Compound, Case, Method, Remark, Oxygen-17 quadrupolar coupling C_Q [MHz]
amorphous InGaZnO4 (cooled at 270 K/ps), "O atom (bonded to 2 Ga and 1 Zn; 2.78 Å from the defect) at an O vacancy holding one H (charge +1; as H on metal; the missing O was bonded to 1 Ga and 3 Zn; nearest metals Ga at 1.8 Å, Zn at 2.1 Å, Zn at 2.3 Å, Zn at 2.8 Å and Zn at 2.9 Å)", HSE06 on r2SCAN geometries, such values missed their lab check; a learned potential made the glass, 4.65